Crystal; Case; Theory; Remark; Isotropic hfcc for ¹⁹⁵Pt [MHz]
Si; Pt_Si-Sn_Si pair, charge +1, spin 1/2, about Cs symmetry, nucleus: Pt with 3 Si at 2.34 to 2.35 Å and 1 Sn at 2.59 Å, part of the defect, 2.35 Å from the atom with the most spin; DD-PBE0 on HSE06 geometries; "transition-metal guests' couplings missed their lab check; much of the isotropic part may be the PAW potential's error; the orbital term is left out, and may be large"; -149